* InGaAl2Se6 (space group R3): PBE energy relative to the composition-weighted average of InAlSe3 and GaAlSe3 in their R3c forms 2.818 meV atom⁻¹